With PBEsol, we obtain for hexagonal sodium hafnium nitride (NaHf3N4) (space group P6_3/mmc, no. 194) a bulk modulus of 163 GPa.
Calculations on tetragonal Ca-Mg-Bi compound CaMgBi (space group P4/nmm, no. 129) with r2SCAN+rVV10 yield a bulk modulus of 38 GPa.
Calculations on Sillén-type BaBiO2Br (space group Cmcm, no. 63) with r²SCAN yield a bulk modulus of 39 GPa.
Calculations on monoclinic niobium palladium telluride (Nb2PdTe6) (space group C2/m, no. 12) with r2SCAN+rVV10 yield a bulk modulus of 41 GPa.